DFT results

| crystal | space group | case | method | result | experimental value |
|---|---|---|---|---|---|
| rhombohedral Sc2CuO | R3m, No. 160 | (0001)-plane biaxial strain: +1.5% | HSE06 | lowest optical phonon at the zone centre (negative if imaginary) 143.6 cm⁻¹ | - |
| Mg2SiO4 | Fd-3m | +1% biaxial strain in the (110) plane | r²SCAN | lowest optical phonon at the zone centre (negative if imaginary) 201.0 cm⁻¹; mean electronic relative permittivity 2.908; long-wavelength refractive index (mean over directions) 1.705 | unstrained Mg2SiO4 (olivine): refractive index 1.651 (at 589 nm, mean index) |
| rhombohedral RhKSe2 | R3m, No. 160 | - | GGA-PBEsol | lowest optical phonon at the zone centre (negative if imaginary) 99.25 cm⁻¹ | - |
| trigonal In3Rh2 | P-3m1, No. 164 | - | GGA-PBEsol | lowest optical phonon at the zone centre (negative if imaginary) 105.0 cm⁻¹ | - |